Simulation summary

[PBE0-D3(BJ)] gas-phase reaction V(NtBu)(OtBu)3 → V(NtBu)(OtBu)2 + OtBu: V-O internuclear distance to the outgoing ligand in the undissociated reactant = 1.762 angstrom, total Wiberg-Mayer bond order to the leaving ligand = 0.92, relaxed force constant of the bond that breaks = 373 N/m, net Bader charge on the leaving group in the reactant = -0.53 e, vertical electronic dissociation energy (unrelaxed fragments) = 390 kJ mol⁻¹